First-principles data

| Crystal | Case | Functional | Remark | Substitution energy [eV] |
|---|---|---|---|---|
| Mn5Si3-type pentavanadium trisilicide | antimony atom occupying a silicon lattice site, on 1 of 12 sublattice sites | LDA | doubtful: it includes the strain energy of another functional's geometry | 1.7 |